BiInTe2 in R3m, no. 160, holes; r2SCAN + spin-orbit coupling (remark: The undoped crystal's own electrons and holes change the coefficient by 10 μV/K or more up to 10²⁰ per cm³ at 300 K, up to 10²⁰ at 600 K and up to 10²⁰ at 900 K, and the second set's often at heavier doping and lower temperature too. Those values hang on the overlap, and on giving electrons and holes the same relaxation time. r2SCAN can close a real gap. HSE06 gives these bands no gap); S at carrier concentration 1e+18 cm⁻³ and T = 300 K 10 μV K⁻¹; S at carrier concentration 1e+19 cm⁻³ and T = 300 K 16 μV K⁻¹; S at carrier concentration 1e+20 cm⁻³ and T = 300 K 61 μV K⁻¹; S at carrier concentration 1e+21 cm⁻³ and T = 300 K 35 μV K⁻¹
SrAl2Se4 in Cccm, no. 66, holes; HSE06 + spin-orbit coupling; S at carrier concentration 1e+18 cm⁻³ and T = 300 K 615 μV K⁻¹; S at carrier concentration 1e+19 cm⁻³ and T = 300 K 417 μV K⁻¹; S at carrier concentration 1e+20 cm⁻³ and T = 300 K 225 μV K⁻¹; S at carrier concentration 1e+21 cm⁻³ and T = 300 K 64 μV K⁻¹
ordered AgTe0.5Se0.5 in Cm, no. 8, electrons as charge carriers; r2SCAN + spin-orbit coupling (remark: The undoped crystal's own electrons and holes change the coefficient by 10 μV/K or more up to 10²¹ per cm³ at 300 K, up to 10²¹ at 600 K and up to 10²¹ at 900 K, and the second set's often at heavier doping and lower temperature too. Those values hang on the overlap, and on giving electrons and holes the same relaxation time. r2SCAN can close a real gap. HSE06 gives these bands no gap); S at carrier concentration 1e+18 cm⁻³ and T = 300 K -10 μV K⁻¹; S at carrier concentration 1e+19 cm⁻³ and T = 300 K -10 μV K⁻¹; S at carrier concentration 1e+20 cm⁻³ and T = 300 K -10 μV K⁻¹; S at carrier concentration 1e+21 cm⁻³ and T = 300 K -10 μV K⁻¹
LaYCu2O2Se2 in P4mm, no. 99, holes; r2SCAN + spin-orbit coupling; S at carrier concentration 1e+18 cm⁻³ and T = 300 K 522 μV K⁻¹; S at carrier concentration 1e+19 cm⁻³ and T = 300 K 329 μV K⁻¹; S at carrier concentration 1e+20 cm⁻³ and T = 300 K 170 μV K⁻¹; S at carrier concentration 1e+21 cm⁻³ and T = 300 K 65 μV K⁻¹